crystal & space group & functional & result & experiment \\
\hline
K$_{2}$Ag$_{5}$In$_{4}$ & Fmmm, #69 & DFT-r2SCAN & net magnetization 0.0 Bohr magnetons per atom & - \\
Gd$_{3}$Al$_{5}$O$_{12}$ & Ia$\bar{3}$d, #230 & r²SCAN with the gap of HSE06, with independent particles & film extinction coefficient at 193 nm 0.07; 193 nm refractive index (RI) of the film 2.22 & - \\
TlIn$_{4}$ & I4/m, #87 & r²SCAN+rVV10 & net magnetization 0.0 Bohr magnetons per atom & - \\
Sr$_{5}$Ti$_{2}$N$_{6}$ & C2/c, #15 & HSE06+D3 & net magnetization 0.0 Bohr magnetons per atom & - \\
wurtz-stannite Ag$_{2}$CdGeS$_{4}$ & - & Boltzmann equation in r²SCAN & off-diagonal fraction κ$_{OD}$/κ$_{L}$ at 300 K (BTE, r2SCAN) 18.75 %; κ$_{L}$,max/κ$_{L}$,min at 300 K (r2SCAN, BTE) 1.37; smallest eigenvalue of the κ$_{L}$ tensor at 300 K (r2SCAN-BTE) 0.59 W/m-K; mean relative phonon linewidth at 300 K (BTE, r2SCAN) 4.60 %; orientationally averaged κ$_{lat}$ at 300 K from r2SCAN 0.691 W/m-K & - \\
Cu$_{2}$InBS$_{4}$ & I$\bar{4}$, #82 & AMSET without the carriers' screening of phonons (r²SCAN's bands fitted to HSE06's, with spin-orbit coupling) & AMSET-calculated electron mobility μ$_{e}$ at 900 K 52 cm2/V·s; n-type PF_max at 900 K calculated with AMSET 6.0 μW/(cm K²); n-type Seebeck coefficient S (10¹⁹ cm⁻³, 900 K, AMSET) -267 μV/K; peak n-type ZT at 900 K with an assumed lattice thermal conductivity 0.43; second-best-axis μ$_{n}$ at 900 K computed with AMSET 53 cm2/V·s; inverse electron lifetime due to polar phonons in the impurity-free crystal at 900 K 95.3 per ps & - \\
RbTl$_{2}$Sn$_{2}$(105) surface & I4/mmm, #139 & r²SCAN+rVV10 & surface energy σ 0.6 J/m2 & - \\
SrBi2O4 & C2/m & r²SCAN+rVV10 & theoretical energy gap 3.0 eV & - \\
Ag$_{2}$ZnGeTe$_{4}$ & I$\bar{4}$, #82 & DFT-HSE06 & theoretical minimum direct band gap 0.86 eV & - \\
SrO2 & Immm & DFT-r2SCAN & ΔE$_{f}$ -2.1 eV atom⁻¹ & SrO2 (tetragonal, I4/mmm): formation enthalpy = -633.5 kJ/mol (298 K) \\
Mn$_{3}$FeGe$_{2}$ & Amm2, #38 & DFT-r2SCAN & net magnetization 0.0 Bohr magnetons per atom & - \\
Ca$_{3}$RhC$_{4}$ & Immm, #71 & DFT-r2SCAN & ΔE$_{f}$ -0.2 eV atom⁻¹ & - \\